AM05 gives TiGeO4 in I-4m2 a K0 of 194 GPa.

PET-OMat-S (machine-learned potential) gives GaIn₃BAs₅ in No. 160 (remark: without LO-TO splitting) a highest phonon wavenumber at q = 0 (without LO–TO splitting) of 587 cm⁻¹.

GFN1-xTB (tight binding) gives Al₃Ga₃InAs₇ in No. 160 (-2.25% biaxial strain in the (0001) plane) a cell volume per atom of 22.5 Å^3/atom.

SevenNet-0 (machine-learned potential) predicts that Al₄Pt₅Mg in No. 123 has an enthalpy of formation of -0.98 eV per atom.

rev-vdW-DF2 predicts that PtSn₂TaS₈ in No. 10 (+1% biaxial strain in the (001) plane, other dimensions held) (remark: doubtful: the average over energy may be far from the value at the Fermi level itself, and can even change the other way) has a density of states N(E) averaged over approximately EF ± 0.4 eV of 0.248 states/eV per atom.

LDA predicts that CdPb₅Se₃S₃ in No. 123 has a cell volume per atom of 25.0 Å^3/atom.

r2SCAN gives PbTl₂F₂I₄ in No. 139 (remark: doubtful) a hole effective mass (harmonic mean over directions) of 0.945 m_0.

HSE06 predicts that La2Ni4AlSi3 in P-4m2 (remark: doubtful: it includes the strain energy of another functional's geometry) has an enthalpy of formation of -0.77 eV per atom.

Hartree-Fock gives Mg₃V₂O₈ (magnesium orthovanadate) in No. 166 a computed E_gap of 13.46 eV. In the lab, Mg3V2O8 (Cmce) shows an optical gap of 3.85 eV (fundamental absorption boundary, optical absorption).

r2SCAN predicts that Zn₂TlCsP₂ in No. 164 has a Debye temperature from elastic wave velocities of 245.0 K.

EAM (force field) gives Co₇Ta in No. 225 a lowest q = 0 optical phonon frequency ν_opt (minus sign if imaginary) of 107.6 cm⁻¹.

PBEsol predicts that Mo₅WN₃ in No. 156 (+1% biaxial strain in the (0001) plane) has a cell volume per atom of 11.9 Å^3/atom.

PBEsol gives Zr₂Y₂S₇ in No. 12 a cell volume per atom of 27.6 Å^3/atom.

r2SCAN+D3(BJ) predicts that Sn₃S₂Te₄ in No. 156 has a cell volume per atom of 29.2 Å^3/atom.

AM05 gives TiTa₂HfO₈ in No. 10 (at 7.5 GPa) a computed E_gap of 0.00 eV.

rev-vdW-DF2 gives Sn2HfF8 in C2/m (+0.75% biaxial strain in the (001) plane) a strain energy Es of 0.193 meV/atom and an average in-plane stress (σxx + σyy)/2 (tensile > 0) of 0.429 GPa.

MACE-MPA-0 (machine-learned potential) predicts that In₂Lu₆O in No. 225 has a cell volume per atom of 23.6 Å^3/atom.

PBEsol gives BiY₄Sb₃ in No. 65 (at 2 GPa) a density of states N(E) averaged over approximately EF ± 0.2 eV of 0.151 states/eV per atom.

AM05 gives CrTa₂Hf₃N₆ in No. 156 a density of states N(E) averaged over approximately EF ± 0.4 eV of 0.355 states/eV per atom, a spin polarization near EF of 20.44 % and a maximum site-projected spin moment of 1.965 μB.

r2SCAN+D3(BJ) predicts that C₄H₁₂I₂CuN₂₀ in No. 104 has a hole effective mass (harmonic mean over directions) of 1.016 m_0 and a maximum site-projected spin moment of 0.678 μB.

r2SCAN+rVV10 gives ZrTiSe3Te in Cm (-3% biaxial strain in the (100) plane) a longest Se–neighbour distance in the first coordination sphere of 2.659 Å and an ε⊥ (normal to the (100) plane) of 1.856 %.

r2SCAN+SOC predicts that V₂ZrSiC₄ in No. 156 (on the lattice of ZrMo2SiC4) has a density of states N(E) averaged over approximately EF ± 0.2 eV of 0.306 states/eV per atom, a maximum site-projected spin moment of 1.089 μB and a largest single-atom μ_orb (magnitude) of 0.021 μB.

PBEsol gives HgZn₂MgSTe₃ in No. 6 an enthalpy of formation of -0.48 eV per atom.

r2SCAN+D3(BJ) gives B₃N₂P in No. 42 a hole effective mass (harmonic mean over directions) of 0.423 m_0.

PBEsol predicts that WVO₅ in No. 15 has a lattice parameter a of 7.506 Å, a b of 8.187 Å, a c of 7.404 Å, a theoretical density of 5.157 g/cm3, a mean nearest-neighbour (NN) spacing of 1.774 Å and an angle β between the conventional lattice vectors a and c of 117.0 degrees.

MS1 predicts that MgPt2Ga in Fm-3m has a cell volume per atom of 14.7 Å^3/atom.

PBEsol gives Co2CuPtIr2Si6 in Pm (remark: doubtful: the cells may differ in a second way, such as a distortion that only some of them made, so their differences needn't come from the stated change) a cell volume per atom of 13.9 Å^3/atom.

r2SCAN gives AlFe₂Mn in No. 216 (remark: not the ground state) a Debye temperature from elastic wave velocities of 458.2 K.

TPSS gives MnCoPtAl in F-43m a density of states N(E) averaged over approximately EF ± 0.2 eV of 0.208 states/eV per atom, an average band velocity magnitude at EF of 7.714 10⁵ m/s, a spin polarization near EF of 93.28 % and a maximum site-projected spin moment of 3.459 μB.

HSE06 predicts that NbBiBa₂O₆ in No. 146 (remark: doubtful: it includes the strain energy of another functional's geometry) has an enthalpy of formation of -2.48 eV per atom.

HSE06+D3(BJ) gives W₂N₃ (ditungsten trinitride) in No. 194 (+1.2% uniaxial strain along [0001]) a cell volume per atom of 10.8 Å^3/atom.

HSE06 gives Hf3Ti3Ru4Ir2 in P4/mmm a computed E_gap of 0.00 eV.